Computed values

We ran DFT-PBEsol on Sc2V(11-20) surface (space group P-6m2) (film thickness 7.0 Å) and found that its magnetic moment is 0.62 μB per atom.

When PdNi5(100) surface (space group C2/m) (film thickness 12.4 Å) is calculated with DFT-PBE, the magnetic moment is 0.64 μB per atom.

We ran DFT-PBE on CoPd(100) surface (space group C2/m) (film thickness 8.7 Å) and found that its magnetic moment is 1.15 μB per atom.

When a sheet of FeCoO4 (space group P2/m) (2 layers) is calculated with DFT (LDA), the magnetic moment is 0.50 μB per atom.

We ran DFT-r2SCAN on NiCuO4 (space group Imma) and found that its magnetic moment is 0.17 μB per atom.

We ran DFT-r2SCAN on Ba2TiMnSb4(100) surface (space group I-4m2) (film thickness 11.1 Å) (remark: doubtful) and found that its magnetic moment is 0.49 μB per atom.

When chromium antimony trisulfide (space group P3m1) is calculated with rev-vdW-DF2, the magnetic moment is 0.60 μB per atom.

We ran PW91 on a sheet of FeCl2 (space group R-3m) (3 layers) and found that its magnetic moment is 1.33 μB per atom.

When Mn2CoNi (space group P4/mmm) is calculated with DFT-PBEsol, the magnetic moment is 2.18 μB per atom.

We ran HSEsol on Tl2VCS (space group P-6m2) and found that its magnetic moment is 0.20 μB per atom.

When KMnFeAs2(110) surface (space group Cmme) (film thickness 7.3 Å) is calculated with DFT-PBEsol, the magnetic moment is 0.74 μB per atom.

When SrNiO2(001) surface (space group Cmcm) (film thickness 5.6 Å) is calculated with DFT (LDA), the magnetic moment is 0.17 μB per atom.

We ran DFT (LDA) on the (111) surface of L12 PtNi3 (space group Pm-3m) (8.3 Å film) and found that its magnetic moment is 0.62 μB per atom.

We ran DFT-PBE on the (110) surface of L10 NiMn (space group P4/mmm) (12.3 Å film) and found that its magnetic moment is 2.18 μB per atom.

We ran DFT-PBE on B2 VFe and found that its magnetic moment is 0.38 μB per atom. Experimentally, it has a saturation moment per atom of 0.49 μB (CuZn type, 0 K, ordered state).

We ran DFT-PBEsol on the (001) surface of TiV3O8 (space group Immm) (9.8 Å film) and found that its magnetic moment is 0.25 μB per atom.

When hexagonal gadolinium oxide(0001) surface (space group P-3m1) (film thickness 17.3 Å) is calculated with DFT-PBEsol, the magnetic moment is 2.80 μB per atom.

We ran DFT (LDA) on the (110) surface of CoPd2Ni (space group Pmmm) (6.4 Å film) (remark: doubtful: the cells may differ in a second way, such as a distortion that only some of them made, so their differences needn't come from the stated change) and found that its magnetic moment is 0.83 μB per atom.

We ran DFT-PBEsol on the (010) surface of NaCoF4 (space group Cmmm) (7.1 Å film) and found that its magnetic moment is 0.67 μB per atom.

We ran RPBE on VCr2O6 (space group P42/mnm) and found that its magnetic moment is 0.56 μB per atom.

We ran DFT-r2SCAN on rutile vanadium dioxide(100) surface (space group P4_2/mnm) (film thickness 6.8 Å) and found that its magnetic moment is 0.33 μB per atom.

When an ultrathin sheet of Nb3VS4Se4 is calculated with DFT-PBE (remark: doubtful), the magnetic moment is 0.17 μB per atom.

When Ti3MoCo8 (space group P-4m2) is calculated with DFT-PBE, the magnetic moment is 0.23 μB per atom.

We ran LDA+U on a sheet of H4MgMnO4 (remark: not the ground state) and found that its magnetic moment is 0.50 μB per atom.

When CoNiAl2 (space group P4/mmm) is calculated with DFT-r2SCAN, the magnetic moment is 0.19 μB per atom.

When cobalt(111) surface (space group Fm-3m) (film thickness 8.1 Å) is calculated with PW91, the magnetic moment is 1.67 μB per atom.

When a thin (110)-oriented layer of cobalt aluminide (≈8 Å thick, Al → Fe substitution at the outermost Al sites) is calculated with DFT-PBEsol, the magnetic moment is 1.18 μB per atom.

When an ultrathin sheet of manganese(II) iodide (space group P-3m1) (N = 3 layers) is calculated with HSEsol (remark: not the ground state), the magnetic moment is 1.67 μB per atom.

We ran DFT (LDA) on manganese ditelluride (space group Pa-3) and found that its magnetic moment is 1.05 μB per atom.

When TiRuO4(010) surface (space group Cmmm) (film thickness 6.7 Å) is calculated with DFT-PBE, the magnetic moment is 0.30 μB per atom.

We ran DFT-PBEsol on FePt2Ni(110) surface (space group Pmmm) (film thickness 6.5 Å) and found that its magnetic moment is 1.13 μB per atom.

We ran DFT-PBE on VNbO4 (space group Imm2) and found that its magnetic moment is 0.33 μB per atom.